[SCAN] Ca₂HfTiSb₄ (P2/m), superlattice, 1/1 stacking: density of states within about 0.4 eV of the Fermi level = 0.336 states/eV per atom